Simulation summary

compound, space group, functional, enthalpy of formation [eV atom⁻¹]
SrMg2CuGa, "I4mm, tetragonal", SOGGA11, -0.3
Mg4ScAg, P4/mmm, TM, -0.1